{"compound": "In2PSb", "space_group": "R3m", "method": "PET-MAD-S 1.6 (machine-learned potential)", "formation energy from the elements [eV per atom]": -0.25}
{"compound": "ordered MgS₀.₈Te₀.₂", "space_group": "R3m", "method": "PET-OMAD-S+D3(BJ) (machine-learned potential)", "formation energy from the elements [eV per atom]": -1.32}
{"compound": "CoNiSi₄", "space_group": "R3̄m", "method": "r2SCAN", "remark": "doubtful: it includes the strain energy of another functional's geometry", "formation energy from the elements [eV per atom]": -0.41}
{"compound": "rhombohedral RbGeI3", "space_group": "R3m", "method": "PBEsol", "formation energy from the elements [eV per atom]": -0.98}
{"compound": "MoCoNiSi₆", "space_group": "Imm2", "method": "PET-OMat-S (machine-learned potential)", "formation energy from the elements [eV per atom]": -0.24}
{"compound": "ordered Rb₃P₀.₅As₀.₅", "space_group": "P6̄m2", "method": "PBE", "formation energy from the elements [eV per atom]": -0.21}
{"compound": "InScAl₂O₆", "space_group": "P2₁/c", "method": "MACE-MPA-0 (machine-learned potential)", "formation energy from the elements [eV per atom]": -2.75}
{"compound": "TaWS2Se2", "space_group": "P3m1", "method": "AM05", "remark": "doubtful: it includes the strain energy of another functional's geometry", "formation energy from the elements [eV per atom]": -0.79}
{"compound": "Mo2PtAg", "space_group": "Pmm2", "method": "PBE", "formation energy from the elements [eV per atom]": 0.12}
{"compound": "Sc2AlRuO6", "space_group": "R3", "method": "PBE", "formation energy from the elements [eV per atom]": -2.64}
{"compound": "Ca₂SnPCl₃", "space_group": "P4/mmm", "method": "PBE", "formation energy from the elements [eV per atom]": -1.56}
{"compound": "YAlN₂", "space_group": "R3̄m", "method": "WC", "formation energy from the elements [eV per atom]": -1.39}